Computed values

Within transition-state theory on ωB97M-V//r2SCAN+rVV10, the reaction O-H* + RuCp2 → O-Ru(C5H5)* + CpH (RuCp2 = bis(cyclopentadienyl)ruthenium) at a full inhibitor layer of trimethoxy(propyl)silane (bound by Si(nPr)(OMe)3 + H* → SiC5H13O2* + CH4O; 2.8 per nm²) on non-crystalline SiO2 with 4.1 surface OH groups per square nanometer (cell footprint 1.45 nm², gas pressure set to 10 Pa) (remark: not checked against measurements; from a constrained structure, not a true saddle; one patch of a glass that a learned potential made; the slab has a lower form; with estimated vibrations) is found to have a log10 of the rate constant of the reaction from the adsorbed state in s⁻¹ (250 °C) of -41.7.